Calculated properties

Formula & System & Method & Remark & Molecular adsorption energy (negative if bound) [eV] \\
\hline
pristine Ru(0001) & tetrakis(dimethylamido)hafnium adsorbed on a full inhibitor layer of butanal (bound by butanal → C4H7O* + ½ H2; 3.8 per nm²), A = 1.57 nm² per cell & optB88-vdW//r²SCAN+rVV10 & not checked against measurements & -0.94 \\
a-HfO₂ (6.7 OH/nm²) & FC6H4NH2 adsorbed, A = 1.19 nm² per cell & HSE06-D3(BJ)//r²SCAN+rVV10 & not checked against measurements; one patch of a glass that a learned potential made & -1.54 \\
methylated amorphous SiO2 (a model of SiOCH), with 2.8 Si-CH3 and 1.4 OH per nm² & dicarbonyl(cyclopentadienyl)(ethyl)ruthenium adsorbed on a full inhibitor layer of (dimethylamino)trimethylsilane (bound by SiMe3(NMe2) + H* → SiC3H9* + C2H7N; 0.7 per nm²), 1.45 nm² cell & r²SCAN+rVV10 & not checked against measurements; one patch of a glass that a learned potential made; the slab may have a lower form & -0.62 \\
amorphous Si₃N₄ with 4.3×10¹⁴ cm⁻² NH₂ and 4.3×10¹⁴ cm⁻² NH & tricarbonyl(cycloheptatriene)molybdenum adsorbed on a full inhibitor layer of acetic acid (bound by AcOH + NH2* → C2H3O2* + NH3; 4.3 per nm²), A = 1.16 nm² per cell & r²SCAN+rVV10 & not checked against measurements; one patch of a glass that a learned potential made; the slab has a lower form & -0.88 \\
amorphous Ta2O5 with 4.7 OH per nm² & H2 adsorbed on a full inhibitor layer of butanethiol (bound by BuSH + OH* → C4H9S* + H2O; 3.1 per nm²), 1.27 nm² cell & HSE06-D3(BJ)//r²SCAN+rVV10 & r2SCAN+rVV10 missed its lab check on layers' densities and losses; one patch of a glass that a learned potential made; the slab has a lower form & -0.06 \\
bare Mo(110) & ethanol adsorbed, 1.12 nm² cell & rev-vdW-DF2//r²SCAN+rVV10 & this method missed its lab check on desorption & -0.93 \\
pristine Cu(111) & tetrakis(dimethylamido)hafnium adsorbed on a full inhibitor layer of HCOOH (bound by HCOOH → CHO2* + ½ H2; 6.7 per nm²), less one molecule per cell,, A = 1.48 nm² per cell & rev-vdW-DF2//r²SCAN+rVV10 & not checked against measurements; the inhibitors move aside, over an unknown barrier & -1.36 \\
TiN(100) (clean surface) & bis(ethylcyclopentadienyl)ruthenium adsorbed on a full inhibitor layer of N,N-dimethylaniline (bound by PhNMe2 → C8H10N* + ½ H2; 2.2 per nm²), less one molecule per cell,, A = 1.78 nm² per cell & rev-vdW-DF2//r²SCAN+rVV10 & not checked against measurements; its electronic state is in doubt & -1.20 \\